Relaxed structures from a DFT study of Ni(C2H5)Cl adsorbed on Al-terminated NiAl(100)

They can include metastable forms and reference structures, such as a clean host or a free molecule. Learned potentials proposed many of the starting structures, and made any amorphous part.

A slab (Al48C2ClH5Ni37), relaxed in rev-vdW-DF2 with the first 48 atoms held:
93
Lattice="10.3862 0 0 -3.9947 9.5872 0 0 0 25" pbc="T T F"
Al 1.997 0.4 6
Al 5.992 1.198 6
Al -0.399 1.997 6
Al 3.595 2.796 6
Al 7.59 3.595 6
Al 1.198 4.394 6
Al 5.193 5.193 6
Al -1.198 5.992 6
Al 2.796 6.791 6
Al 6.791 7.59 6
Al 0.399 8.389 6
Al 4.394 9.188 6
Ni 0 0 7.44
Ni 3.995 0.799 7.44
Ni 7.989 1.598 7.44
Ni 1.598 2.397 7.44
Ni 5.593 3.196 7.44
Ni -0.799 3.995 7.44
Ni 3.196 4.794 7.44
Ni 7.19 5.593 7.44
Ni 0.799 6.392 7.44
Ni 4.794 7.19 7.44
Ni -1.598 7.989 7.44
Ni 2.397 8.788 7.44
Al 1.997 0.4 8.881
Al 5.992 1.198 8.881
Al -0.399 1.997 8.881
Al 3.595 2.796 8.881
Al 7.59 3.595 8.881
Al 1.198 4.394 8.881
Al 5.193 5.193 8.881
Al -1.198 5.992 8.881
Al 2.796 6.791 8.881
Al 6.791 7.59 8.881
Al 0.399 8.389 8.881
Al 4.394 9.188 8.881
Ni 0 0 10.321
Ni 3.995 0.799 10.321
Ni 7.989 1.598 10.321
Ni 1.598 2.397 10.321
Ni 5.593 3.196 10.321
Ni -0.799 3.995 10.321
Ni 3.196 4.794 10.321
Ni 7.19 5.593 10.321
Ni 0.799 6.392 10.321
Ni 4.794 7.19 10.321
Ni -1.598 7.989 10.321
Ni 2.397 8.788 10.321
Al -1.185 5.996 11.74
Al 6.785 7.604 11.745
Al 2.007 0.414 11.782
Al 6.003 1.2 11.777
Al -0.403 1.993 11.782
Al 3.592 2.808 11.793
Al 7.567 3.572 11.764
Al 1.202 4.408 11.778
Al 5.176 5.165 11.765
Al 2.796 6.774 11.786
Al 0.407 8.405 11.782
Al 4.407 9.189 11.774
Ni 4.028 0.851 13.237
Ni -0.851 4.027 13.177
Ni 7.195 5.598 13.156
Ni 4.836 7.153 13.198
Ni -1.613 7.971 13.154
Ni 0.054 0.01 13.297
Ni 7.984 1.571 13.313
Ni 1.603 2.406 13.26
Ni 5.562 3.155 13.333
Ni 0.775 6.453 13.293
Ni 2.404 8.785 13.257
Ni 3.182 4.749 13.355
Al -0.397 2.039 14.621
Al 7.59 3.626 14.591
Al 1.109 4.415 14.578
Al 5.237 5.201 14.584
Al -1.242 6.009 14.601
Al 2.82 6.8 14.614
Al 6.824 7.563 14.605
Al 4.435 9.123 14.578
Al 2.026 0.354 14.662
Al 6.041 1.164 14.687
Al 0.343 8.401 14.678
Al 3.546 2.819 14.792
Ni 3.97 0.794 15.953
C 3.295 2.7 16.878
H 2.237 3.021 16.9
Cl 6.088 0.865 16.959
H 4.041 4.699 17.318
H 3.233 1.719 17.437
H 5.241 3.415 17.596
C 4.173 3.664 17.678
H 3.913 3.662 18.75

A slab (Al48C2ClH5Ni37), relaxed in rev-vdW-DF2 with the first 48 atoms held:
93
Lattice="10.3862 0 0 -3.9947 9.5872 0 0 0 25" pbc="T T F"
Al 1.997 0.4 6
Al 5.992 1.198 6
Al -0.399 1.997 6
Al 3.595 2.796 6
Al 7.59 3.595 6
Al 1.198 4.394 6
Al 5.193 5.193 6
Al -1.198 5.992 6
Al 2.796 6.791 6
Al 6.791 7.59 6
Al 0.399 8.389 6
Al 4.394 9.188 6
Ni 0 0 7.44
Ni 3.995 0.799 7.44
Ni 7.989 1.598 7.44
Ni 1.598 2.397 7.44
Ni 5.593 3.196 7.44
Ni -0.799 3.995 7.44
Ni 3.196 4.794 7.44
Ni 7.19 5.593 7.44
Ni 0.799 6.392 7.44
Ni 4.794 7.19 7.44
Ni -1.598 7.989 7.44
Ni 2.397 8.788 7.44
Al 1.997 0.4 8.881
Al 5.992 1.198 8.881
Al -0.399 1.997 8.881
Al 3.595 2.796 8.881
Al 7.59 3.595 8.881
Al 1.198 4.394 8.881
Al 5.193 5.193 8.881
Al -1.198 5.992 8.881
Al 2.796 6.791 8.881
Al 6.791 7.59 8.881
Al 0.399 8.389 8.881
Al 4.394 9.188 8.881
Ni 0 0 10.321
Ni 3.995 0.799 10.321
Ni 7.989 1.598 10.321
Ni 1.598 2.397 10.321
Ni 5.593 3.196 10.321
Ni -0.799 3.995 10.321
Ni 3.196 4.794 10.321
Ni 7.19 5.593 10.321
Ni 0.799 6.392 10.321
Ni 4.794 7.19 10.321
Ni -1.598 7.989 10.321
Ni 2.397 8.788 10.321
Al 5.179 5.173 11.745
Al 6.803 7.605 11.746
Al 1.991 0.413 11.768
Al 5.985 1.193 11.79
Al -0.4 2.003 11.788
Al 3.584 2.803 11.786
Al 7.577 3.571 11.759
Al 1.198 4.397 11.794
Al -1.183 6.009 11.756
Al 2.792 6.756 11.77
Al 0.404 8.401 11.787
Al 4.417 9.201 11.762
Ni 3.949 0.84 13.235
Ni -0.854 4.037 13.207
Ni 7.197 5.588 13.158
Ni 4.818 7.176 13.163
Ni -1.594 8.018 13.238
Ni 2.454 8.751 13.181
Ni 0.033 0.014 13.293
Ni 7.956 1.565 13.303
Ni 1.631 2.388 13.329
Ni 5.563 3.176 13.264
Ni 3.194 4.732 13.345
Ni 0.798 6.439 13.302
Al 5.237 5.219 14.529
Al -0.419 2.047 14.596
Al 7.563 3.603 14.589
Al 1.132 4.404 14.611
Al -1.234 6.023 14.608
Al 2.84 6.788 14.605
Al 6.793 7.55 14.566
Al 4.423 9.139 14.619
Al 1.974 0.369 14.683
Al 5.995 1.139 14.678
Al 0.452 8.413 14.672
Al 3.625 2.825 14.815
Ni 4.041 0.767 15.959
Cl 2 0.07 16.945
C 3.777 2.816 16.906
H 4.507 4.89 17.03
H 2.742 3.02 17.234
H 5.785 3.657 17.181
C 4.738 3.885 17.436
H 4.037 1.884 17.485
H 4.68 3.978 18.534

A slab (Al48C2ClH5Ni37), relaxed in rev-vdW-DF2 with the first 48 atoms held:
93
Lattice="10.3862 0 0 -3.9947 9.5872 0 0 0 25" pbc="T T F"
Al 1.997 0.4 6
Al 5.992 1.198 6
Al -0.399 1.997 6
Al 3.595 2.796 6
Al 7.59 3.595 6
Al 1.198 4.394 6
Al 5.193 5.193 6
Al -1.198 5.992 6
Al 2.796 6.791 6
Al 6.791 7.59 6
Al 0.399 8.389 6
Al 4.394 9.188 6
Ni 0 0 7.44
Ni 3.995 0.799 7.44
Ni 7.989 1.598 7.44
Ni 1.598 2.397 7.44
Ni 5.593 3.196 7.44
Ni -0.799 3.995 7.44
Ni 3.196 4.794 7.44
Ni 7.19 5.593 7.44
Ni 0.799 6.392 7.44
Ni 4.794 7.19 7.44
Ni -1.598 7.989 7.44
Ni 2.397 8.788 7.44
Al 1.997 0.4 8.881
Al 5.992 1.198 8.881
Al -0.399 1.997 8.881
Al 3.595 2.796 8.881
Al 7.59 3.595 8.881
Al 1.198 4.394 8.881
Al 5.193 5.193 8.881
Al -1.198 5.992 8.881
Al 2.796 6.791 8.881
Al 6.791 7.59 8.881
Al 0.399 8.389 8.881
Al 4.394 9.188 8.881
Ni 0 0 10.321
Ni 3.995 0.799 10.321
Ni 7.989 1.598 10.321
Ni 1.598 2.397 10.321
Ni 5.593 3.196 10.321
Ni -0.799 3.995 10.321
Ni 3.196 4.794 10.321
Ni 7.19 5.593 10.321
Ni 0.799 6.392 10.321
Ni 4.794 7.19 10.321
Ni -1.598 7.989 10.321
Ni 2.397 8.788 10.321
Al 3.601 2.784 11.745
Al 1.185 4.388 11.741
Al 1.982 0.384 11.776
Al 5.985 1.2 11.771
Al -0.408 1.982 11.786
Al 7.593 3.611 11.79
Al 5.215 5.22 11.768
Al -1.204 5.975 11.779
Al 2.817 6.813 11.755
Al 6.792 7.583 11.799
Al 0.401 8.391 11.78
Al 4.387 9.189 11.779
Ni 3.199 4.794 13.146
Ni 1.611 2.421 13.164
Ni 5.551 3.235 13.202
Ni 0.848 6.359 13.165
Ni 3.958 0.791 13.271
Ni 7.981 1.599 13.271
Ni -0.778 3.94 13.302
Ni 4.802 7.219 13.306
Ni -1.596 7.969 13.264
Ni 2.398 8.809 13.304
Ni 6.347 9.549 13.284
Ni 7.212 5.632 13.367
Al 1.99 0.438 14.6
Al 5.946 1.259 14.581
Al 3.564 2.827 14.608
Al 7.561 3.584 14.623
Al 1.25 4.382 14.607
Al 5.15 5.191 14.609
Al -1.096 5.974 14.593
Al 2.792 6.751 14.588
Al 0.404 8.348 14.63
Al -0.348 1.991 14.68
Al 4.336 9.204 14.683
Al 6.82 7.569 14.756
Ni -3.916 9.571 15.949
H -2.514 7.101 16.855
C 7.025 7.806 16.936
Cl 4.248 9.41 16.939
H 6.166 7.271 17.362
H 0.836 0.475 17.464
C -2.924 8.983 17.827
H -1.834 9.011 17.962
H -3.424 8.958 18.805

A slab (Al48C2ClH5Ni37), relaxed in rev-vdW-DF2 with the first 48 atoms held:
93
Lattice="10.3862 0 0 -3.9947 9.5872 0 0 0 25" pbc="T T F"
Al 1.997 0.4 6
Al 5.992 1.198 6
Al -0.399 1.997 6
Al 3.595 2.796 6
Al 7.59 3.595 6
Al 1.198 4.394 6
Al 5.193 5.193 6
Al -1.198 5.992 6
Al 2.796 6.791 6
Al 6.791 7.59 6
Al 0.399 8.389 6
Al 4.394 9.188 6
Ni 0 0 7.44
Ni 3.995 0.799 7.44
Ni 7.989 1.598 7.44
Ni 1.598 2.397 7.44
Ni 5.593 3.196 7.44
Ni -0.799 3.995 7.44
Ni 3.196 4.794 7.44
Ni 7.19 5.593 7.44
Ni 0.799 6.392 7.44
Ni 4.794 7.19 7.44
Ni -1.598 7.989 7.44
Ni 2.397 8.788 7.44
Al 1.997 0.4 8.881
Al 5.992 1.198 8.881
Al -0.399 1.997 8.881
Al 3.595 2.796 8.881
Al 7.59 3.595 8.881
Al 1.198 4.394 8.881
Al 5.193 5.193 8.881
Al -1.198 5.992 8.881
Al 2.796 6.791 8.881
Al 6.791 7.59 8.881
Al 0.399 8.389 8.881
Al 4.394 9.188 8.881
Ni 0 0 10.321
Ni 3.995 0.799 10.321
Ni 7.989 1.598 10.321
Ni 1.598 2.397 10.321
Ni 5.593 3.196 10.321
Ni -0.799 3.995 10.321
Ni 3.196 4.794 10.321
Ni 7.19 5.593 10.321
Ni 0.799 6.392 10.321
Ni 4.794 7.19 10.321
Ni -1.598 7.989 10.321
Ni 2.397 8.788 10.321
Al 0.393 8.375 11.748
Al 1.996 0.387 11.774
Al 6.006 1.212 11.765
Al -0.39 1.993 11.783
Al 3.616 2.799 11.775
Al 7.576 3.6 11.763
Al 1.194 4.382 11.777
Al 5.173 5.195 11.781
Al -1.21 5.995 11.773
Al 2.804 6.772 11.761
Al 6.788 7.601 11.78
Al 4.404 9.212 11.77
Ni 4.029 0.743 13.189
Ni 1.641 2.385 13.245
Ni -0.854 3.992 13.214
Ni 0.803 6.391 13.189
Ni 4.763 7.245 13.226
Ni 2.393 8.776 13.185
Ni 0.017 0.021 13.305
Ni 7.998 1.647 13.292
Ni 5.648 3.22 13.306
Ni 3.14 4.758 13.334
Ni 7.161 5.597 13.259
Ni -1.59 7.959 13.273
Al 2.051 0.391 14.615
Al 5.991 1.158 14.592
Al 3.648 2.731 14.596
Al 1.177 4.398 14.648
Al 5.151 5.247 14.59
Al -1.173 5.987 14.649
Al 2.777 6.815 14.606
Al 6.777 7.582 14.62
Al 0.422 8.359 14.616
Al 4.373 9.221 14.613
Al -0.342 2.011 14.66
Al 7.576 3.63 14.706
Ni -0.627 3.952 15.967
Cl 7.521 3.632 16.953
H 2.249 2.528 17.173
H 2.396 4.275 17.478
C 0.346 3.517 17.606
C 1.846 3.366 17.774
H -0.19 2.649 18.024
H -0.023 4.419 18.138
H 2.118 3.15 18.823

A slab (Al48C2ClH5Ni37), relaxed in rev-vdW-DF2 with the first 48 atoms held:
93
Lattice="10.3862 0 0 -3.9947 9.5872 0 0 0 25" pbc="T T F"
Al 1.997 0.4 6
Al 5.992 1.198 6
Al -0.399 1.997 6
Al 3.595 2.796 6
Al 7.59 3.595 6
Al 1.198 4.394 6
Al 5.193 5.193 6
Al -1.198 5.992 6
Al 2.796 6.791 6
Al 6.791 7.59 6
Al 0.399 8.389 6
Al 4.394 9.188 6
Ni 0 0 7.44
Ni 3.995 0.799 7.44
Ni 7.989 1.598 7.44
Ni 1.598 2.397 7.44
Ni 5.593 3.196 7.44
Ni -0.799 3.995 7.44
Ni 3.196 4.794 7.44
Ni 7.19 5.593 7.44
Ni 0.799 6.392 7.44
Ni 4.794 7.19 7.44
Ni -1.598 7.989 7.44
Ni 2.397 8.788 7.44
Al 1.997 0.4 8.881
Al 5.992 1.198 8.881
Al -0.399 1.997 8.881
Al 3.595 2.796 8.881
Al 7.59 3.595 8.881
Al 1.198 4.394 8.881
Al 5.193 5.193 8.881
Al -1.198 5.992 8.881
Al 2.796 6.791 8.881
Al 6.791 7.59 8.881
Al 0.399 8.389 8.881
Al 4.394 9.188 8.881
Ni 0 0 10.321
Ni 3.995 0.799 10.321
Ni 7.989 1.598 10.321
Ni 1.598 2.397 10.321
Ni 5.593 3.196 10.321
Ni -0.799 3.995 10.321
Ni 3.196 4.794 10.321
Ni 7.19 5.593 10.321
Ni 0.799 6.392 10.321
Ni 4.794 7.19 10.321
Ni -1.598 7.989 10.321
Ni 2.397 8.788 10.321
Al 2.005 0.409 11.775
Al 5.994 1.189 11.784
Al -0.42 1.992 11.782
Al 3.589 2.796 11.782
Al 7.589 3.575 11.759
Al 1.203 4.396 11.769
Al 5.184 5.171 11.758
Al -1.192 6.013 11.752
Al 2.792 6.792 11.772
Al 6.788 7.608 11.758
Al 0.407 8.39 11.784
Al 4.41 9.193 11.777
Ni 7.19 5.593 13.149
Ni 4.011 0.802 13.234
Ni -0.817 4.044 13.186
Ni 0.792 6.402 13.249
Ni 4.809 7.135 13.213
Ni 0.074 0.023 13.298
Ni 7.908 1.58 13.329
Ni 1.56 2.393 13.273
Ni 5.613 3.169 13.25
Ni 3.193 4.781 13.252
Ni -1.615 8.006 13.251
Ni 2.435 8.8 13.278
Al -0.459 2.051 14.6
Al 3.59 2.816 14.637
Al 7.603 3.659 14.593
Al 1.173 4.397 14.61
Al 5.217 5.161 14.614
Al -1.221 6.012 14.607
Al 2.806 6.785 14.603
Al 6.786 7.535 14.594
Al 0.409 8.372 14.644
Al 4.465 9.141 14.571
Al 1.97 0.398 14.715
Al 6.026 1.198 14.813
Ni 3.984 0.804 15.878
C 5.952 1.261 16.894
Cl 2.011 0.382 17.026
H 6.298 2.294 17.078
H 7.901 0.313 17.224
H 4.965 1.256 17.444
H 2.527 8.798 17.418
C 6.859 0.244 17.593
H 6.901 0.402 18.683
